Computed values

Formula; System; Functional; Remark; Log10 of the rate constant of the reaction from the adsorbed state in s⁻¹ (250 °C)
methylated amorphous SiO2 with 2.8 Si-CH3/nm² and 1.4 OH/nm² (model of SiOCH); "reaction O-[C3H9Si]* + Si(OH)(OtBu)3 → O-Si(OtBu)3* + [C3H9Si]OH (Si(OH)(OtBu)3 = tris(tert-butoxy)(hydroxy)silane) at a full inhibitor layer of (dimethylamino)trimethylsilane (bound by SiMe3(NMe2) + H* → SiC3H9* + C2H7N; 0.7 per nm²), 1.45 nm² cell, gas at 10 Pa"; transition-state theory on optB88-vdW//r²SCAN+rVV10; "not checked against measurements; a higher saddle may lie on the way; from a constrained structure, not a true saddle; one patch of a glass that a learned potential made; the slab may have a lower form; with estimated vibrations"; -19.6